With r2SCAN, we obtain for Cs2RbKCd4Sb2As2 [P1, #1] a formation energy referenced to the P1 phases of CsRbCd2SbAs and CsKCd2SbAs of -0.494 meV per atom.